Simulation summary

formula, symmetry, system, functional, remark, result
"a single Cu adatom at an A step (with a square microfacet), with Ge in every second site of its edge, of Cu(111)", -, -, transition-state theory on PBEsol with r2SCAN+rVV10's prefactor, "the same calculation in r2SCAN+rVV10 missed its lab check on barriers; the added element's arrangement is assumed; the prefactor is assumed, and may be tenfold off", rate per path of descending the step by exchange (25 °C) 8.8e+09 s⁻¹; rate per path of descending the step by exchange (100 °C) 2.6e+10 s⁻¹; rate per path of descending the step by exchange (250 °C) 9.1e+10 s⁻¹
an isolated pair of neutral Ti and Hf atoms, -, "lowest electronic state found, classical scattering by the repulsive part of the potential, by centre-of-mass energy", scalar-relativistic LDA, not checked against measurements, momentum-transfer cross section (at 100 eV) 3.94 Å²; momentum-transfer cross section (at 300 eV) 2.55 Å²; momentum-transfer cross section (at 1000 eV) 1.45 Å²; momentum-transfer cross section (at 3000 eV) 0.775 Å²
gas-phase reaction SiMe3(NEt2) + H2O → SiMe2(NEt2)(OH) + CH4, -, -, PBE0-D3(BJ), -, reaction enthalpy at 298 K -105.5 kJ/mol; reaction entropy at 298 K and 1 bar -12 J/(mol K)
a free-standing (111) film of 5 cation layers cut from monoclinic (P21/c) HfO2, -, with 1 × (3 O replaced by 2 N) on each face per 49 Å² cell, r2SCAN on r2SCAN+rVV10 geometries, not checked against measurements, "surface energy (mean of both faces, relative to the crystal and free NH3 and H2O at 0 K) 3.28 J/m²; energy relative to the bulk monoclinic (P21/c) phase and free NH3 and H2O at 0 K 995.7 meV per cation; energy change from the bare film (per 3 O replaced by 2 N, taking up NH3 and giving off H2O, negative if favorable) 5.447 eV; magnitude of the difference between its faces' vacuum levels 0.00 eV"
Si(110):H with one H per top Si, -, "etch step I(g) → I (on its neighbour Si), with the surface's Si-Si parted (the first reaction of I• near the Si-Si chain bond of (*Si)(*SiH)2SiI), 1.25 nm² slab cell", r2SCAN+rVV10, this method missed its lab check on barriers; a barrierless path may exist; another bond may react more easily; semilocal DFT tends to lower or remove radicals' barriers, activation barrier (from the adsorbed state) 0.21 eV; reverse barrier 0.13 eV
SiCl2I* dissociation to SiCl2* + I* over the hexagonal MoSi2(10-11) surface with Si termination, -, -, r2SCAN+rVV10//rev-vdW-DF2, the same calculation in rev-vdW-DF2 missed its lab check; the surface itself rearranges, activation barrier from the adsorbed reactant 0.13 eV
amorphous InGaZnO4, -, "Ga atom (neighbours O at 1.85, 1.85 and 1.88 Å; nearest metal Zn at 2.69 Å; 1.95 Å from the defect) with the most spin in its sphere at an O vacancy (charge +1; the missing O was bonded to 1 In, 1 Ga and 1 Zn; nearest metals Zn at 1.9 Å, Ga at 2.0 Å, In at 2.6 Å, Ga at 2.6 Å and In at 2.9 Å)", LAK on r2SCAN geometries, a learned potential made the glass; it may ionize in a larger cell; this form is never the stable one in HSE06, net s spin on the atom (in its PAW sphere) 0.111 electrons; net p spin on the atom (in its PAW sphere) 0.116 electrons; net d spin on the atom (in its PAW sphere) 0.006 electrons
"amorphous mixed oxide of indium, gallium and zinc in the atomic proportions 1:3:6", -, "O vacancy (charge +1; the missing O was bonded to 1 Ga and 3 Zn; nearest metals Ga at 1.8 Å, Zn at 1.9 Å, Zn at 2.1 Å, Zn at 2.6 Å and Ga at 3.1 Å)", HSE06 on r2SCAN geometries, not checked against measurements; a learned potential made the glass; this form is never the stable one in HSE06, "standard deviation of the whole ESR pattern from In, Ga and H hyperfine splittings 26.7 mT; standard deviation of the whole ESR pattern from In, Ga and H hyperfine splittings (without the nucleus that adds most) 10.8 mT; participation ratio of the spin (as a share of a cell of about 150 atoms) 0.060"
adsorbed BF3 on 4H-SiC(0001):H with every surface Si site bearing one H, -, "molecular adsorption, coverage 1.02 nm⁻²", r2SCAN+rVV10, not checked against measurements, adsorption energy (negative if bound) -0.18 eV
the reaction PH3* → PH2* + H* on Ru(0001), -, -, optB88-vdW//rev-vdW-DF2, not checked against measurements, reaction energy (each species adsorbed separately) -0.98 eV
monoclinic ZrO2, -, "Tc replacing Zr, lowest-energy configuration for each charge state", DD-r2SCAN, the supercell may bias an open shell's anisotropy; not checked against measurements, "slope of the formation energy with tensile biaxial strain in the (001) plane (charge -1, Fermi level at the valence band top) 16 meV/%; slope of the formation energy with tensile strain under uniaxial stress along [100] (charge -1, Fermi level at the valence band top) -60 meV/%"
Lu-substituted m-phase ZrO2 (P21/c) with a Lu cation fraction of 6.25% and a compensating O-vacancy fraction of 1.56%, -, "no applied stress, one SQS realization with cell contents Zr30Lu2O63", r2SCAN+rVV10, not checked against measurements, shortest edge of the pseudocubic cell 5.146 Å; middle edge of the pseudocubic cell 5.235 Å; longest edge of the pseudocubic cell 5.303 Å
neutral H atom interacting with a neutral He atom in vacuum, -, "lowest state found, E(AB) − E(A) − E(B)", scalar-relativistic CCSD(T), not checked against measurements, interaction energy (0.6 Å apart) 6.376 eV; interaction energy (0.7 Å apart) 4.686 eV; interaction energy (0.8 Å apart) 3.520 eV; interaction energy (0.9 Å apart) 2.663 eV; interaction energy (1 Å apart) 2.014 eV; interaction energy (1.1 Å apart) 1.520 eV
amorphous In-Zn-O with In:Zn = 1:3, -, "In atom (neighbours O at 2.05, 2.09, 2.13, 2.31 and 2.45 Å; nearest metal Zn at 2.96 Å; 5.03 Å from the defect) at an O vacancy (charge +1; the missing O was bonded to 2 In and 2 Zn; nearest metals In at 1.8 Å, Zn at 2.3 Å, In at 2.6 Å, Zn at 3.2 Å and Zn at 3.3 Å)", r2SCAN meta-GGA, not checked against measurements; a learned potential made the glass; it may ionize in a larger cell; this method's Ga and In couplings were 30 to 70% too small in two measured radicals; the isotropic part lacks core polarization; this form is never the stable one in HSE06, isotropic ¹¹⁵In hyperfine coupling 77.1 MHz; principal ¹¹⁵In hyperfine value (smallest in size) 75.6 MHz; principal ¹¹⁵In hyperfine value (middle in size) 76.0 MHz; principal ¹¹⁵In hyperfine value (largest in size) 79.7 MHz
breaking of the Sn-O bond by H3PO4(aq) in tin silicate modeled as the cluster Sn(OH)3-OSi(OH)3, -, "1 M etchant, 3 more waters treated explicitly, bond from the metal to the incoming group forms first", ωB97M-V/SMD//B3LYP-D4, "this method missed its lab check; includes the metal's uptake of water; the metal may hold too few waters; forms with a further bridge, which can be much lower, were left out", electronic energy of the reactant complex relative to the separated reactants -110.2 kJ/mol; electronic energy of the first transition state relative to the separated reactants (Sn-O forms) -89.6 kJ/mol; electronic energy of the first intermediate relative to the separated reactants (with the bond whole and a new group other than water on the metal) -160.4 kJ/mol; electronic energy of the second transition state relative to the separated reactants (2 H transfers) -118.1 kJ/mol; electronic energy of the second intermediate relative to the separated reactants (with the bond whole and a new group other than water on the metal) -125.9 kJ/mol; electronic energy of the product complex relative to the separated reactants -135.1 kJ/mol
ion-pair production in the gas phase (e + CuI2 → CuI⁺ + I⁻ + e), -, -, B2GP-PLYP-D3(BJ)//ωB97X-D3(BJ), not checked against measurements; the double hybrid and the other functionals disagree, thermochemical threshold energy at 0 K 6.57 eV
amorphous In-Ga-Zn oxide (In:Ga:Zn = 2:1:2), -, "O atom (bonded to 3 In; 3.99 Å from the defect) at an O vacancy holding one H (charge +1; as H on metal; the missing O was bonded to 3 In and 1 Ga; nearest metals Ga at 1.9 Å, In at 2.2 Å, In at 2.4 Å, In at 2.5 Å and Ga at 3.4 Å)", HSE06 on r2SCAN geometries, such values missed their lab check; a learned potential made the glass, quadrupole coupling C_Q of ¹⁷O 6.75 MHz
α-Al2O3, R-3c, "interstitial O next to interstitial O, charge +2, spin 1, about C1 symmetry, nucleus: O with 1 O at 1.31 Å and 1 Al at 1.80 Å, part of the defect, 2.67 Å from the atom with the most spin", HSE06 hybrid DFT, -, net p spin on the atom (in its PAW sphere) 0.290 electrons
"SiF3-OSi(OH)3 + OH⁻ + N(CH3)4⁺ reaction (aqueous, Si-O cleavage, SiO2 cluster model)", -, "extra explicit H2O: 3, etchant: 1 mol/L, preassociated, mechanism: associative", PBE0-D3(BJ)/SMD//B3LYP-D4, this method missed its lab check, "Gibbs energy barrier at 25 °C (largest rise from the reactants or any minimum reached first) 67.5 kJ/mol; log10 of the Eyring rate per bond in s⁻¹ (25 °C, 1 mol/L of preassociated etchant) 1.0"
wurtzite-phase GaN, -, "uniform switching path through layered-hexagonal, (0001) film, ε_biax = -1%", DFT-LDA, -, spontaneous polarization (half the charge switched along c) 140.8 μC/cm²
sinoite (Si2N2O), -, "Cu replacing Si, charge -1, spin 1, about C1 symmetry, nucleus: O with 1 Si at 1.59 Å and 1 Cu at 1.82 Å, 1.82 Å from the atom with the most spin", HSE06 hybrid DFT, -, net p spin on the atom (in its PAW sphere) 0.102 electrons
NO⁻ + H dissociation channel of electron attachment to an isolated HNO molecule, -, -, B2GP-PLYP-D3(BJ)//ωB97X-D3(BJ), not checked against measurements, thermochemical threshold energy at 0 K 1.78 eV
gas-phase dissociative electron attachment e⁻ + Ir(hfac)(C2H4)2 → Ir(C2H4)2 + hfac⁻, -, hfac: hexafluoroacetylacetonato, r2SCAN-D4//ωB97X-D3(BJ), not checked against measurements, thermochemical threshold energy at 0 K 0.12 eV
C_i (intralayer) in free-standing monolayer 2H-MoS2, -, -, rev-vdW-DF2, the same atoms are lower as another defect; not checked against measurements, binding energy of the free neutral atom to the sheet (positive if bound) 3.11 eV
ordered Hf0.5Zr0.5O2, "Pc, monoclinic", "missing O atom paired with H in an interstitial position, ordered alloy, lowest-energy configuration for each charge state", HSE06 hybrid DFT, its two charges lie on unlike sites or axes; not checked against measurements, transition level above valence band (-1/-2) 5.20 eV; pressure coefficient of the transition level's height above the valence band (-1/-2) 10 meV/GPa; pressure coefficient of the transition level's depth below the conduction band (-1/-2) 1 meV/GPa
bilayer of α-In2Se3 (fourfold side up) on α-In2Se3 (fourfold side down) sliding from AbBcA BcAaB to AbBcA CaBbC stacking, -, "stacking listed bottom to top, anions in uppercase", optB86b-vdW, not checked against measurements; sensitive to the choice of valence shells, interlayer binding energy (in AbBcA BcAaB stacking) 20.79 meV/Å²; peak interlayer shear stress (out of AbBcA BcAaB stacking) 454 MPa
the gas-phase reaction AlMe3(NMe3) → AlMe3 + NMe3, -, -, ωB97M(2)//PBE0-D3(BJ), this method missed its lab check, bond dissociation enthalpy at 298 K 116.8 kJ/mol
"Ir(111), with a quarter layer of O in fcc hollows (2×2)", -, "C atom (bonded to 3 H and Si; one of 3 alike) of intact adsorbed SiMe3Cl, coverage 0.98 per nm²", r2SCAN ΔSCF on r2SCAN+rVV10 geometries, "its lab check passed, but had no case like this; at best metastable, as a reacted form is lower; the hole is probably overscreened in this small cell", "core-level C 1s binding energy (from the Fermi level, calibrated to one measured line) 284.07 eV"
"amorphous mixed oxide of indium, gallium and zinc in the atomic proportions 2:1:3", -, "In atom (bonded to 6 O; 2.93 Å from the defect) at interstitial H (charge -1; as H on metal; nearest metals In at 1.8 Å, In at 2.5 Å, In at 2.9 Å, In at 3.2 Å and Zn at 3.3 Å)", r2SCAN meta-GGA, "not checked against measurements; a learned potential made the glass; usually not the lowest form at this charge; without the cell's charged background, about 0.2 eV higher per unit of positive charge; with the core hole its sign may differ", initial-state In 1s binding-energy shift (relative to its element's mean in the defect-free film) 0.14 eV; initial-state In 1s binding-energy shift (relative to the same atom without the defect) 0.12 eV
a-In-Ga-Zn-O (In:Ga:Zn = 5:1:6) containing an H_i defect, -, 162-atom model no. 6, HSE06 (relaxed in HSE06) + transition-state theory with r2SCAN prefactors, "a learned potential made the glass; the activation energy is too high, to judge by measurements", "activation energy of the defect's diffusivity (charge +1, 100 to 400 °C) 1.09 eV; log10 of the diffusivity's Arrhenius prefactor in cm²/s (charge +1, 100 to 400 °C) -1.0"
a single Mn adatom on Ta(110), -, -, r2SCAN+rVV10, this method missed its lab check on metal adatoms, adsorption energy from the free atom (negative if bound) -3.480 eV
gaseous TaO2F⁺, -, "doublet, cation of: fluorodioxotantalum", ωB97X-D3(BJ), -, Hirshfeld charge on the Ta atom 1.41 e; least positive Hirshfeld charge on one O atom -0.20 e; most positive Hirshfeld charge on one O atom -0.07 e; Hirshfeld charge on the F atom -0.14 e; Hirshfeld spin population on the Ta atom -0.08; lowest Hirshfeld spin population on one O atom 0.25